Simulation summary

the asymmetric 49.1° tilt grain boundary about [111], (0 1 -1)/(-4 5 -1) in fcc Ir; PBEsol with spin–orbit coupling + Landauer transport (remark: the same calculation in r2SCAN missed its lab check; a form of nearly equal energy has another resistance); area-specific resistance: 0.610 fΩ m²; mean electron reflectivity seen from the (0 1 -1) grain: 53.4 %; mean electron reflectivity seen from the (-4 5 -1) grain: 54.6 %; Landauer conductance per unit area: 0.8856 ×10¹⁵ S/m²